Task: estimate the MACE-MPA-0 (machine-learned potential) result for ordered Sn0.2Si0.3Ge0.5 [I-4m2].
Answer: minimum optical phonon frequency ω_min at the Γ point (imaginary modes negative) 47.83 cm-1

Task: estimate the SevenNet-0 (machine-learned potential) result for ScAlO3 (scandium aluminate) [R-3].
Answer: minimum optical phonon frequency ω_min at the Γ point (imaginary modes negative) 219.6 cm-1